{"formula": "wurtzite AlN with Ca on 8.33% of the cation sites and Si on 8.33% of the cation sites", "case": "(0001) film at -3% biaxial strain, one quasi-random Al40Ca4Si4N48 cell, lowest unconstrained path found for polarization reversal in 48 formula units", "xc": "r2SCAN+rVV10", "remark": "not checked against measurements", "polarisation switching barrier [meV per formula unit]": 88.9}
{"formula": "β-Si3N4(0001) with 6.0 NH2 and 6.0 NH per nm²", "case": "reaction N-H* + Ti(OiPr)4 → N-Ti(OiPr)3* + iPrOH (first ligand exchange), 1.50 nm² cell", "xc": "r2SCAN+rVV10", "zero-point energy correction to the activation energy from the adsorbed state [eV]": -0.13, "zero-point vibrational energy (ZPVE) correction to the TS energy, relative to the separated reactants [eV]": -0.10, "ΔE_ZPE of adsorption, prior to reaction [eV]": 0.03, "change in the reaction energy on including ZPE, for separated reactants going to separated products [eV]": -0.01}
{"formula": "phosphorus at the coincidence-lattice interface of rhodium (111) with the titanium-terminated (111) face of TiN", "case": "one impurity atom per 1.00 nm², near-coincidence match of 16:13 surface cells, in-plane rotation 13.9°, misfit accommodated by straining TiN -0.4% and -0.4%", "xc": "DFT-PBEsol", "remark": "the same calculation in r2SCAN missed its lab check; an idealized interface, with no sites tried inside the TiN; the conductor would break within itself first", "Δ(2γ_int) per solute atom in the Rice-Wang model, solute on the TiN fracture surface (negative = embrittling) [eV]": -0.98}
{"formula": "restructured pre-fluorinated wurtzite ZnO(10-10) carrying F, following adsorption of 0.7 HF nm⁻²", "case": "simulation cell with a 1.34 nm² cross-section parallel to the surface", "xc": "r2SCAN+rVV10", "remark": "a rebuilt layer, which a real surface needn't reach", "N_broken (back bonds, per cell)": 4}